r²SCAN gives InRuNiSc (No. 47) a first-neighbor distance r(Ni–In) of 2.70 Å and a first-neighbor distance r(Sc–Ru) of 2.70 Å.
As measured, CoPt (L1_0) has a magnetic anisotropy constant of 4.9 MJ/m³ (298 K, uniaxial constant Ku). As measured, CoPt (tetragonal, P4/mmm) has a saturation magnetisation of 1 T. r2SCAN with spin–orbit coupling predicts that CoPt (C2/m) has a magnetocrystalline anisotropy coefficient of 7.27 MJ/m³, a magnetic anisotropy energy (MAE) of 1.2 meV per magnetic atom, an anisotropy field Ba of 17 T, a hardness parameter κ of 2.81, a theoretical limit of the magnetic energy product (BH)_max of 230 kJ/m³ and a total spin magnetisation (μ₀M_spin) of 1.07 T.